DFT results

LDA predicts that Hf3AlAs (space group Cmcm) (remark: doubtful: it includes the strain energy of another functional's geometry) has a formation energy of -0.43 eV per atom.
SevenNet-0 (machine-learned potential) gives Pd2Rh2Cu (space group Cmcm) a formation energy of 0.07 eV per atom.
HSE06 predicts that C6H12N2O4Sn (space group C2/c) (remark: doubtful: it includes the strain energy of another functional's geometry) has a formation energy of -0.48 eV per atom.
PET-MAD-S 1.6 (machine-learned potential) predicts that Pd3Pb4 (space group R-3m) has a formation energy of -0.24 eV per atom.
r2SCAN+rVV10 gives Ta12Cu3Ni (space group I4/mmm) a formation energy of 0.07 eV per atom.
r2SCAN+D3(BJ) predicts that Li2TeF6 (space group P-31m) (P-31m order with 33% unlike pairs) (remark: doubtful: it includes the strain energy of another functional's geometry) has a formation energy of -2.16 eV per atom.
r2SCAN gives NaAlSe2 (space group I4/mcm) a formation energy of -1.21 eV per atom.
OFR2 predicts that ScCrO4 (space group I41/amd) (ferromagnetic configuration) (remark: doubtful: it includes the strain energy of another functional's geometry) has a formation energy of -2.55 eV per atom.
r2SCAN predicts that Sr3Ca3SeTeS4 (space group C2) has a formation energy of -2.32 eV per atom.
r2SCAN-L gives SnPS3 (space group R-3) (remark: doubtful: it includes the strain energy of another functional's geometry) a formation energy of -0.36 eV per atom.
r2SCAN gives Sn4S2SeTe (space group R3m) a formation energy of -0.35 eV per atom.
PET-OMat-S (machine-learned potential) gives scandium bismuthide (ScBi) (space group Pm-3m) a formation energy of -0.39 eV per atom.
r2SCAN gives ScIrCoSn (space group F-43m) a formation energy of -0.62 eV per atom.
r2SCAN predicts that KLiSn4Br10 (space group I422) has a formation energy of -1.16 eV per atom.
TPSS predicts that Hf2SiGeO8 (space group I-4m2) has a formation energy of -2.93 eV per atom.
PBEsol gives CaAuAs (space group P-6m2) a formation energy of -0.84 eV per atom.